Simulation summary

Task: estimate the r²SCAN result for SrAu₂AgZn₂(11-20) (space group P-3m1, #164) (4.5 Å thick film).
Answer: calculated electronic band gap 0.00 eV

Q: What does HSE06 give for LaAuCu₂(11-20) (space group R3m, #160) (4.3 Å thick film)?
A: The calculated electronic band gap is 0.00 eV.

Q: What does HISS give for a (11-20)-oriented film of gadolinia (≈7 Å thick, Gd → La substitution at the outermost Gd sites)?
A: The calculated electronic band gap is 4.15 eV.

Task: estimate the HSE06 result for LiCdInSe₃(010) (space group Cm, #8) (8.4 Å thick film).
Answer: calculated electronic band gap 2.70 eV

Task: estimate the HSE06 result for MnFe₅Ni₄ (space group P4mm, #99).
Answer: calculated electronic band gap 0.00 eV

Q: What does r2SCAN+SOC give for Sc₃AsS₂ (space group P-3m1, #164)?
A: The calculated electronic band gap is 0.00 eV.

Task: estimate the HSE06 result for the (110) surface of VW2GeSi5 (space group I4mm) (6.8 Å film).
Answer: calculated electronic band gap 0.00 eV

Q: What does HISS+SOC give for CaPd₂Au₄ (space group I4/mmm, #139)?
A: The calculated electronic band gap is 0.00 eV.

Q: What does HISS give for IrPt8 (space group I4/mmm)?
A: The calculated electronic band gap is 0.00 eV.

Task: estimate the HSE06 result for double perovskite Sr₂ScNbO₆(010) (space group P2₁/c, #14) (5.7 Å thick film).
Answer: calculated electronic band gap 4.51 eV

Q: What does r²SCAN give for Hf₂RhZn (space group P4/mmm, #123)?
A: The calculated electronic band gap is 0.00 eV.

Q: What does HISS give for Cs₂AgVS₄(010) (space group Fddd, #70) (13.9 Å thick film)?
A: The calculated electronic band gap is 2.38 eV.

Task: estimate the HSE06 result for Nb₅Cr(010) (space group Cmmm, #65) (6.7 Å thick film).
Answer: calculated electronic band gap 0.00 eV

Task: estimate the PBEsol result for the (101) surface of AuIn8 (space group I4/mmm) (8.2 Å film).
Answer: calculated electronic band gap 0.00 eV

Q: What does HSE06 give for TaMoCo₅Al (space group Amm2, #38)?
A: The calculated electronic band gap is 0.00 eV.

Task: estimate the HISS result for ScPd₅Zn₄ (space group P4/mmm, #123).
Answer: calculated electronic band gap 0.00 eV

Q: What does LDA give for the (110) surface of PbSn2SSe2 (space group I4/mmm) (14.8 Å film) (remark: doubtful: the gap is so narrow that the bands may be crossed or inverted)?
A: The calculated electronic band gap is 0.12 eV.

Task: estimate the r2SCAN-L result for YNiF₅ (space group C2/c, #15) (remark: not the ground state).
Answer: calculated electronic band gap 2.36 eV

Task: estimate the HSE06 result for a (110)-oriented film of Ti₅Ru₃ (thickness ≈ 9 Å).
Answer: calculated electronic band gap 0.00 eV

Task: estimate the HSE06 result for the (101) surface of SrLa3Zn2 (space group P4/mmm) (10.9 Å film).
Answer: calculated electronic band gap 0.00 eV

Task: estimate the SG4 result for LiPoO₂Br (space group P2₁/m, #11).
Answer: calculated electronic band gap 3.32 eV

Q: What does HSE03 give for FePt₅(10-10) (space group P-62m, #189) (16.5 Å thick film)?
A: The calculated electronic band gap is 0.00 eV.

Q: What does HSE06 give for FeIr₂Pt(100) (space group I-4m2, #119) (3.8 Å thick film)?
A: The calculated electronic band gap is 0.00 eV.

Task: estimate the r²SCAN result for Ba₃Sr₃TiO₈ (space group C2/m, #12) (remark: doubtful: two programs disagree under PBEsol).
Answer: calculated electronic band gap 2.83 eV

Task: estimate the HSEsol result for a (001) film of GaBr2 (about 10 Å thick).
Answer: calculated electronic band gap 3.91 eV

Q: What does r²SCAN give for Pb₄Sn₂S₂TeSe₃ (space group Cm, #8)?
A: The calculated electronic band gap is 0.20 eV.

Task: estimate the HSE06 result for La4ZnAl2 (space group R-3m).
Answer: calculated electronic band gap 0.00 eV

Task: estimate the HSE06 result for Li₃PS₂O₂ (space group Fmm2, #42).
Answer: calculated electronic band gap 4.47 eV

Task: estimate the HSE06 result for In₂Al₂P₃As(11-20) (space group P3m1, #156) (6.1 Å thick film).
Answer: calculated electronic band gap 1.85 eV

Q: What does HISS+SOC give for a 2D sheet of Tl₂HfSe₃ (space group P2₁/m, #11) (2-layer slab)?
A: The calculated electronic band gap is 1.12 eV.

Task: estimate the HISS result for Y₃InS (space group Cmcm, #63).
Answer: calculated electronic band gap 0.00 eV

Task: estimate the HSE06 result for Ta₂VO₆ (space group C2/m, #12).
Answer: calculated electronic band gap 2.56 eV